formula; case; theory; remark; (+1/-1) charge transition level above the VBM of amorphous In₂O₃ [eV]; trap depth below the conduction band of amorphous In₂O₃, +1/-1 transition [eV]; (+1/-1) charge transition level above the VBM of amorphous HfO₂ [eV]; trap depth below the conduction band of amorphous HfO₂, +1/-1 transition [eV]
interstitial H near the interface of amorphous HfO2 on amorphous In2O3; 2.3 Å into the amorphous In2O3 from interface 1, bonded to 1 O at charge +1, bonded to 2 In at charge -1; HSE06 hybrid DFT; "one site in one model; one charge is only metastable; includes a wider rearrangement of the stack; its depth differs with its charge; this method missed its lab check"; 3.50; -1.46; 3.76; 1.79